We ran GGA-PBEsol on the (010) surface of Ba2SrReO6 in C2/m (11.9 Å film) and found that its surface energy is 0.8 J/m2. When Ga2AlInAs2P2 in Pm is calculated with HSE, the energy of mixing from InGa3As2P2 and InAl3As2P2 in the Pmm2 structure is 0.537 meV/atom. We ran rMS-RPBEl on a Ca atom occupying a Ba lattice site in Ag2BaSb2 in Cmme (on 1 of 6 sublattice sites) and found that its density of states within about 0.4 eV of the Fermi level is 0.289 states/eV per atom. When Sn3Te2S2 in P-1 is calculated with TM, the density of states within about 0.4 eV of the Fermi level is 0.362 states/eV per atom.